LiEu2Ge3 in Pnnm, no. 58 was studied in DFT-r2SCAN, where its maximum sphere-projected spin moment equals 6.83 μB and its energy by which the best altermagnetic configuration is favored over the best non-altermagnetic one equals -7.5 meV per magnetic atom.
Mn4Sb3Te in P-6m2, no. 187 was studied in DFT-r2SCAN, where its maximum sphere-projected spin moment equals 4.22 μB and its energy by which the best altermagnetic configuration is favored over the best non-altermagnetic one equals -81 meV per magnetic atom.
Within r2SCAN+U, Ca4CoO6 in R-3c, no. 167 is found to have a maximum sphere-projected spin moment of 1.06 μB, an average spin splitting in the highest 1 eV of occupied states of 0.021 eV, a mean spin splitting ⟨ΔE_s⟩ of the empty bands (lowest 1 eV) of 0.022 eV and an energy by which the best altermagnetic configuration is favored over the best non-altermagnetic one of 0.3 meV per magnetic atom.
Within r2SCAN+U, Mg11Mn2O13 in Immm, no. 71 is found to have a maximum sphere-projected spin moment of 4.15 μB.